Calculated properties

a shorted capacitor of polar (Pca21) Hf0.5Zr0.5O2 (001) between W(110) electrodes, 8 cation planes thick, ordered alloy, bcc W strained to fit the film, abrupt single-domain model, polarization counted from cubic fluorite, with Ta in place of the metal of the electrode's first plane at its top interface, polarized away from the top interface by r²SCAN+rVV10 (remark: not checked against measurements) => P<sub>⊥</sub>(mid-film)/P<sub>⊥</sub>(bulk) 110 %
a shorted capacitor of tetragonal (P4mm) PbZr0.5Ti0.5O3 (001) between Ir-ended IrAl(001) electrodes, 17 cation planes thick, ending in (Zr,Ti)O2, ordered alloy, CsCl-type IrAl strained to fit the film, abrupt single-domain model by r²SCAN+rVV10 (remark: not checked against measurements; the electrode is strained by up to 5.7%; carriers spilled into the film in r2SCAN+rVV10, so barriers and fields reflect a pinned band edge, not the interface) => P<sub>⊥</sub>(mid-film)/P<sub>⊥</sub>(bulk) 88 %
(001)-oriented ferroelectric BaTiO<sub>3</sub> film (P4mm) sandwiched between short-circuited VN(001) electrodes, 16 cation planes thick, ending in TiO2 below and BaO above, rock-salt VN strained to fit the film, abrupt single-domain model, polarized away from the top interface by r²SCAN+rVV10 (remark: not checked against measurements; carriers spilled into the film in r2SCAN+rVV10, so barriers and fields reflect a pinned band edge, not the interface) => P<sub>⊥</sub>(mid-film)/P<sub>⊥</sub>(bulk) 106 %
Mo(110)/w-Al<sub>0.67</sub>Sc<sub>0.33</sub>N(0001)/Mo(110) capacitor in short circuit, 8 cation planes thick, ordered alloy with zigzag chains of the rarer cation, bcc Mo strained to fit the film, single domain, with Mg in place of all the outermost cations at its top interface, polarized toward the top interface by r²SCAN+rVV10 (remark: not checked against measurements; an interface reacted) => P<sub>⊥</sub>(mid-film)/P<sub>⊥</sub>(bulk) 99 %
MFM capacitor at 0 V (ferroelectric: Pca21 Hf<sub>0.5</sub>Zr<sub>0.5</sub>O<sub>2</sub> (111), both electrodes: Ir (111)), 6 cation planes thick, ordered alloy, fcc Ir strained to fit the film, abrupt single-domain model, polarization counted from cubic fluorite, with 1/2 H added for each outermost cation at its top interface, polarized toward the top interface by r²SCAN+rVV10 (remark: not checked against measurements) => P<sub>⊥</sub>(mid-film)/P<sub>⊥</sub>(bulk) 101 %
zero-bias MIM junction of FE Hf<sub>0.5</sub>Zr<sub>0.5</sub>O<sub>2</sub>(001) (Pca2_1) with Ag(110) on both sides, t<sub>FE</sub> = 8 cation layers, ordered alloy, Ag (FCC) strained to match the FE, single domain, abrupt metal/FE interfaces, P = 0 for cubic fluorite by r²SCAN+rVV10 (remark: not checked against measurements; the electrode is strained by up to 6.8%; an electrode reconstructed) => P<sub>⊥</sub>(mid-film)/P<sub>⊥</sub>(bulk) 91 %
a shorted capacitor of polar (Pca21) Hf0.5Zr0.5O2 (001) on Ti-ended TiN(111) and under Al(111), 8 cation planes thick, ordered alloy, rock-salt TiN and fcc Al strained to fit the film, abrupt single-domain model, polarization counted from cubic fluorite, polarized away from the top interface by r²SCAN+rVV10 (remark: not checked against measurements; the top electrode is strained by up to 6.9%; an electrode reconstructed; the film became distorted at an interface) => P<sub>⊥</sub>(mid-film)/P<sub>⊥</sub>(bulk) 84 %
Nb(110)/w-GaN(0001)/Nb(110) capacitor in short circuit, d = 8 cation planes, bcc Nb strained onto the film lattice, single-domain state by r²SCAN+rVV10 (remark: not checked against measurements; an electrode reconstructed; an interface reacted; a band edge is near the Fermi level in r2SCAN+rVV10, so carriers may spill into the film) => P<sub>⊥</sub>(mid-film)/P<sub>⊥</sub>(bulk) 101 %
W(111)/w-Al<sub>0.86</sub>B<sub>0.14</sub>N(0001)/W(111) capacitor in short circuit, thickness 8 cation layers, zigzag-chain ordering of the minority cation, bcc-W strained to the film's in-plane lattice, single domain, abrupt interfaces by r²SCAN+rVV10 (remark: not checked against measurements) => P<sub>⊥</sub>(mid-film)/P<sub>⊥</sub>(bulk) 99 %